Computed values

- a (100) superlattice of anatase TiO2 and GeO2, 2 and 1 cation planes in turn, stress-free, space group Imma, the ideal anatase cell's axes, single domain at 0 K and fixed strain: r²SCAN+rVV10 with PBEsol's Born charges and ε∞ (remark: this method missed its lab check) dielectric constant perpendicular to the layers from a finite difference between ±1 MV/cm 30.0, dielectric polarisation induced along the layer normal by a 1 MV cm⁻¹ field 2.57 μC cm⁻², energy storage density at 1 MV/cm perpendicular to the layers 1.28 J/cm³
- HCOOH(ads) → CHOH(ads) + O(ads) on acetylacetonate-covered Ru(10-15) (1.8 ligands/nm²), 1.69 nm² cell, acac: acetylacetonate: harmonic transition-state theory on r²SCAN+rVV10//rev-vdW-DF2 (remark: the same calculation in rev-vdW-DF2 missed its lab check on clean surfaces' barriers; the barrier may be far too high, as the path may not begin at the reactant's lowest pose; the barrier may be too low, as DFT didn't follow the whole path; any barrier to entering the layer is left out) log10 of the reactive uptake coefficient at 300 °C, excluding site blocking by the layer 0.0